Q: What does r²SCAN give for an O atom (of a hydroxyl; neighbours In at 2.27 Å (which has 5 O), In at 2.31 Å (6 O), In at 2.31 Å (5 O); H at 0.997 Å; 1.0 Å from the defect) at interstitial H (charge -1; as a hydroxyl; nearest metals In at 2.6 Å, In at 2.6 Å, Ga at 2.7 Å, Ga at 2.8 Å and In at 2.8 Å) in amorphous InGaZnO4 of low density (5.24 g/cm³) (remark: such values missed their lab check; a learned potential made the glass; metals trap two of the electrons, and in HSE06 such forms are almost never as stable as charge +1)?
A: The quadrupole coupling C_Q of ¹⁷O is -3.94 MHz and the field-gradient asymmetry η is 0.65.